crystal, symmetry, functional, magnetic moment per atom [μ_B/atom]
TaTi2Co6, C222, revTPSS, 0.40